DFT results

Compound, Symmetry, System, experiment, Functional, Remark, Result
Nb2TaGe2, P4/mbm, -, -, PET-MAD-S 1.6 (machine-learned potential), -, volume 16.6 Å³ per atom
cotunnite HfO2, Pnma, "Ru replacing Hf, 1 in 8", "HfO2 (phase not stated): band gap 5.6 eV (approximate, gate dielectric)", DFT-r2SCAN, doubtful, computed widest gap near the Fermi level 1.074 eV
Ru5Nb2Ta, Pbam, "(100) facet, 10.8 Å film", -, DFT-HSE06, -, density of states within about 0.2 eV of the Fermi level 0.366 states/eV per atom
ZnCoZr, P-62m, -, -, OFR2, -, density of states within about 0.4 eV of the Fermi level 0.855 states/eV per atom
RhInSr3O6, R-3c, "Ru replacing Rh, 1 in 4", -, DFT-r2SCAN, -, lattice constant a 9.638 Å; lattice constant c 11.44 Å; mean distance from the doped site to its 6 nearest neighbours 2.066 Å; change in volume per atom 0.248 %
Sn5Ge3Si4, P3m1, "N replacing Ge (site 1 of 3), 1 in 9", -, DFT-HSE06, -, computed gap between filled and empty levels 0.000 eV
Ga6Ni4La, P-6m2, -, -, DFT-r2SCAN, -, density 7.971 g/cm³; mean distance to the nearest neighbour 2.512 Å; lattice constant a 6.912 Å; lattice constant c 3.988 Å; mean distance from Ni to its 8 nearest neighbours 2.500 Å
Ta2O5, Pmmn, "Al substituting for Ta, 12.5% Al", -, DFT-PBEsol, "doubtful: the moment doesn't fit the electron count, so bands are partly filled on this k-mesh", net spin moment of the cell 1.628 μB; largest spin moment on one atom 0.810 μB
Cu4Pt5Co, P4/mmm, -, -, MACE-MPA-0 (machine-learned potential), without LO-TO splitting, top optical phonon 218 cm⁻¹
BaSi7P10, P1, "Ge replacing P (site 3 of 10), 1 in 20", -, DFT (LDA), doubtful: it includes the strain energy of another functional's geometry, substitution energy 1.46 eV
Al3CuCo2, P4/mmm, "(110) facet, 10.0 Å film", -, WC, -, work function 4.69 eV
W3P, C2, "Te substituting for P, 1 in 8", -, SOGGA, -, substitution energy 4.64 eV
rock-salt YN, Fm-3m, "Ru substituting for Y, 25% Ru", -, optB88-vdW+SOC, -, "net spin moment of the cell 0.986 μB; largest spin moment on one atom 0.666 μB; largest orbital moment on one atom, in size 0.014 μB"
Ag2PdF6, P-31m, "neutral Pd-on-Ag antisite defect, 27-atom cell", -, DFT-r2SCAN, -, mean outward shift of the defect site's first shell of neighbours -0.130 Å; largest shift of a host atom 0.201 Å
Al3PtNb2, R-3m, -, -, BLYP, -, computed band gap 0.00 eV
Mn4FePtNi4, -, "(110) film, about 9 Å thick (on the ordered crystal's own axes), with Co for the outermost Mn", -, DFT-r2SCAN, -, computed band gap 0.00 eV